Simulation summary

| Formula | Symmetry | Case | experimental value | Functional | Remark | Result |
|---|---|---|---|---|---|---|
| yttrium orthoniobate | P2₁ | V_Nb×, supercell size: 24 atoms | - | GGA-PBEsol | - | mean radial shift ⟨Δr⟩ of the defect's first neighbours (negative if inward) 0.393 angstrom; maximum change in position of a host atom 1.523 angstrom |
| titanium(IV) fluoride | I4/mmm | - | - | vdW-DF-cx | - | atomic volume 12.5 Å^3/atom |
| palladium platinum cobalt oxide (Pd₂PtCo₃O₆) | C2/m | - | - | r²SCAN | doubtful: it includes the strain energy of another functional's geometry | ΔE_mix vs. R3̄m PdCoO₂ and R3̄m PtCoO₂ 2.177 meV/atom |
| Sn5Sb | Cm | (010) surface, 12.1 Å film | - | GGA-PBE | - | ⟨dNN⟩ 3.044 angstrom; film thickness (nucleus to nucleus) 10.14 angstrom; minimum interatomic distance 3.008 angstrom |
| 1T-chromium ditelluride | - | freestanding sheet, 3 monolayers | - | rev-vdW-DF2 | - | electron work function 5.28 eV |
| Hf-Nb compound Hf₂Nb₃ | Fmmm | (010) face, 4.9 Å thick film | - | GGA-PBE | - | γ_surf 1.74 J m-2 |
| SnGeS2 | Pmc21 | - | - | LDA | - | effective mass of electrons 0.31 m₀ |
| (112̄0) lead sulphide surface | P6₃mc | 4.1 Å thick film | PbS (Fm-3m): ionisation energy = 5 eV (photoemission threshold) | GGA-PBEsol | - | IP 4.88 eV |
| In₄TeSeS₂ | P3m1 | In_S× (site 1 of 2), 32-atom supercell, elemental reference states | - | MACE-MPA-0+D3(BJ) (machine-learned potential) | - | E_form 2.05 eV |
| Ge₂PBr | - | freestanding sheet, biaxially strained in-plane by +2% | - | GGA-PBEsol | - | calculated largest gap near EF 1.000 eV; calculated ε(lowest unoccupied) − ε(highest occupied) 1.000 eV |
| Li-Ag compound LiAg | - | (110) thin film, thickness: approx. 13 Å | - | GGA-PBE | - | a-axis length 3.176 angstrom; cell length b 4.492 angstrom; ⟨dNN⟩ 2.728 angstrom; thickness excluding van der Waals radii 11.61 angstrom |
| SnC | Pnnm | (001) surface, 7.1 Å film | - | GGA-PBEsol | - | electron work function 4.53 eV |
| indium gallium selenide (InGaSe₂) | R3m | freestanding sheet, 1-layer | - | PBEsol+D3(BJ) | - | cleavage energy Ecl 0.50 J m-2 |
| tungsten molybdenum silicide (W₃MoSi₈) | P2/m | Mn_W (site 1 of 2), sublattice concentration 1/6 | - | GGA-PBEsol | - | near-Fermi-level density of states (DOS, window half-width ≈ 0.4 eV) 0.176 states/eV per atom; spin polarization P close to the Fermi level 19.35 %; net spin magnetization integrated over the cell 0.700 Bohr magnetons; largest local magnetic moment (spin contribution) 0.698 Bohr magnetons |
| Zr-Pt-Zn compound Zr₄PtZn | C2/m | (100) face, 5.4 Å thick film | - | LDA | doubtful: the cell's symmetry or starting geometry may have kept it from a lower structure | ⟨dNN⟩ 2.741 angstrom; film thickness (nucleus to nucleus) 3.140 angstrom; minimum interatomic distance 2.720 angstrom |
| MgScGaO4 | R3m | - | - | r2SCAN0 | - | calculated band gap 6.29 eV |